Computed values

With ωB97X-D3(BJ), we obtain for the post-reaction complex of the ligand exchange InHF₂ + AlH₃ → InH₂F + AlH₂F in the gas phase (multiplicity = 1) a F-Al Mayer bond order (extra bond between the reactants) of 0.76 and a Σq_Hirshfeld (atoms of reactant 1) of -0.12 e. Calculations on the post-reaction complex of the ligand exchange NbHF₄ + AlH₃ → NbH₂F₃ + AlH₂F in the gas phase (multiplicity = 1) with ωB97X-D3(BJ) yield a F-Al Mayer bond order (extra bond between the reactants) of 0.66 and a Σq_Hirshfeld (atoms of reactant 1) of -0.17 e.